Calculated properties

1. Pb2Hg4SSe5 (P3m1): PET-MAD-S 1.6+D3(BJ) (machine-learned potential) volume 31.5 Å³ per atom